Relaxed structures from a DFT study of NO adsorbed on bare GaN(10-10)

They can include metastable forms and reference structures, such as a clean host or a free molecule. Learned potentials proposed many of the starting structures, and made any amorphous part.

A slab (Ga48N49O, net moment 1 μB), relaxed in r2SCAN+rVV10 with the first 48 atoms held:
98
Lattice="10.8451 0 0 -4.9375 9.0948 0 0 0 26" pbc="T T F"
N 8.517 0.959 5
N 0.464 2.475 5
N 3.256 3.991 5
N 6.048 5.507 5
N -2.005 7.022 5
N 0.787 8.538 5
Ga 1.319 0.9 5.248
Ga 4.111 2.416 5.248
Ga 6.903 3.932 5.249
Ga -1.15 5.448 5.248
Ga 1.642 6.963 5.248
Ga 4.434 8.479 5.248
Ga 6.825 0.746 5.797
Ga -1.228 2.262 5.797
Ga 1.564 3.777 5.797
Ga 4.356 5.293 5.797
Ga -3.697 6.809 5.797
Ga -0.904 8.325 5.797
N 3.105 0.939 5.881
N 5.897 2.455 5.882
N -2.155 3.97 5.882
N 0.637 5.486 5.881
N 3.429 7.002 5.881
N -4.624 8.518 5.881
N 7.118 0.207 7.729
N -0.935 1.723 7.729
N 1.857 3.238 7.729
N 4.649 4.754 7.729
N -3.404 6.27 7.729
N -0.612 7.786 7.729
Ga -0.011 0.02 7.779
Ga 2.781 1.536 7.779
Ga 5.574 3.052 7.779
Ga -2.48 4.567 7.779
Ga 0.313 6.083 7.779
Ga 3.105 7.599 7.779
N 1.699 0.199 8.649
Ga 8.215 1.515 8.622
N 4.491 1.715 8.649
Ga 0.163 3.03 8.622
N 7.283 3.232 8.65
Ga 2.955 4.546 8.622
N -0.769 4.747 8.649
Ga 5.747 6.062 8.622
N 2.023 6.262 8.649
Ga -2.306 7.577 8.622
N 4.815 7.778 8.649
Ga 0.486 9.093 8.622
Ga 1.395 0.759 10.506
N 8.519 0.964 10.482
Ga 4.189 2.279 10.507
N 0.465 2.474 10.477
Ga 6.98 3.785 10.506
N 3.251 3.991 10.482
Ga -1.074 5.309 10.496
N 6.049 5.501 10.482
Ga 1.724 6.819 10.505
N -2.004 7.021 10.481
Ga 4.507 8.339 10.507
N 0.791 8.534 10.482
Ga 7.125 6.847 11.344
Ga -0.924 8.365 11.344
Ga 6.811 0.779 11.354
N 3.093 0.966 11.392
Ga -1.23 2.288 11.371
N 5.885 2.481 11.402
Ga 1.543 3.793 11.371
N -2.159 3.998 11.399
Ga 4.336 5.323 11.354
N 0.615 5.504 11.399
N 3.414 7.027 11.401
N 6.204 8.543 11.392
N 9.927 1.688 13.239
N 1.877 3.205 13.238
N 7.448 6.253 13.243
N -0.601 7.771 13.243
N 7.136 0.182 13.252
Ga 2.811 1.506 13.322
Ga 5.589 3.019 13.339
Ga 8.326 4.531 13.273
N 4.66 4.726 13.252
Ga 0.364 6.096 13.273
Ga 3.123 7.568 13.339
Ga 5.906 9.073 13.322
Ga 5.352 0.145 13.887
Ga 8.153 1.656 13.891
Ga 2.87 4.675 13.891
Ga 5.662 6.202 13.887
Ga -2.389 7.729 13.881
N -0.769 4.746 14.045
N 1.693 0.21 14.112
N 4.495 1.715 14.131
Ga 0.172 3.013 14.078
N 7.288 3.232 14.124
N 2.019 6.259 14.123
N 4.813 7.776 14.131
N -0.775 4.758 15.485
O -0.148 3.603 15.848

A slab (Ga48N49O, net moment 1 μB), relaxed in r2SCAN+rVV10 with the first 48 atoms held:
98
Lattice="10.8451 0 0 -4.9375 9.0948 0 0 0 26" pbc="T T F"
N 8.517 0.959 5
N 0.464 2.475 5
N 3.256 3.991 5
N 6.048 5.507 5
N -2.005 7.022 5
N 0.787 8.538 5
Ga 1.319 0.9 5.248
Ga 4.111 2.416 5.248
Ga 6.903 3.932 5.249
Ga -1.15 5.448 5.248
Ga 1.642 6.963 5.248
Ga 4.434 8.479 5.248
Ga 6.825 0.746 5.797
Ga -1.228 2.262 5.797
Ga 1.564 3.777 5.797
Ga 4.356 5.293 5.797
Ga -3.697 6.809 5.797
Ga -0.904 8.325 5.797
N 3.105 0.939 5.881
N 5.897 2.455 5.882
N -2.155 3.97 5.882
N 0.637 5.486 5.881
N 3.429 7.002 5.881
N -4.624 8.518 5.881
N 7.118 0.207 7.729
N -0.935 1.723 7.729
N 1.857 3.238 7.729
N 4.649 4.754 7.729
N -3.404 6.27 7.729
N -0.612 7.786 7.729
Ga -0.011 0.02 7.779
Ga 2.781 1.536 7.779
Ga 5.574 3.052 7.779
Ga -2.48 4.567 7.779
Ga 0.313 6.083 7.779
Ga 3.105 7.599 7.779
N 1.699 0.199 8.649
Ga 8.215 1.515 8.622
N 4.491 1.715 8.649
Ga 0.163 3.03 8.622
N 7.283 3.232 8.65
Ga 2.955 4.546 8.622
N -0.769 4.747 8.649
Ga 5.747 6.062 8.622
N 2.023 6.262 8.649
Ga -2.306 7.577 8.622
N 4.815 7.778 8.649
Ga 0.486 9.093 8.622
Ga 1.397 0.755 10.509
N 8.52 0.957 10.483
Ga 4.188 2.271 10.511
N 0.465 2.471 10.48
Ga 6.978 3.791 10.507
N 3.257 3.987 10.482
Ga -1.075 5.308 10.502
N 6.051 5.507 10.478
Ga 1.721 6.824 10.504
N -2.004 7.021 10.477
Ga 4.514 8.335 10.511
N 0.786 8.536 10.478
Ga 6.806 0.777 11.346
Ga -1.241 2.29 11.35
Ga 1.549 3.801 11.349
Ga 4.341 5.326 11.345
N 3.087 0.969 11.404
N 5.885 2.481 11.401
N -2.164 3.992 11.398
N 0.624 5.504 11.393
Ga -3.711 6.849 11.356
N 3.413 7.027 11.402
Ga -0.931 8.36 11.355
N -4.64 8.549 11.405
N 7.135 0.182 13.243
N 4.66 4.727 13.243
N 7.445 6.245 13.221
N -0.592 7.769 13.221
Ga 2.789 1.48 13.346
N -0.909 1.707 13.26
Ga 5.588 3.019 13.335
N 1.856 3.208 13.259
Ga 8.353 4.542 13.305
Ga 0.345 6.078 13.291
Ga 3.124 7.57 13.335
Ga -4.906 9.078 13.346
Ga 5.344 0.144 13.868
Ga 8.14 1.657 13.874
Ga 0.076 3.189 13.894
Ga 2.876 4.686 13.873
Ga 5.669 6.209 13.866
Ga -2.35 7.653 13.994
N 1.718 0.165 14.149
N 4.487 1.718 14.131
N 7.285 3.231 14.129
N -0.788 4.79 14.118
N 2.02 6.261 14.129
N 4.815 7.783 14.131
N -1.673 6.399 15.75
O -0.843 6.755 16.471
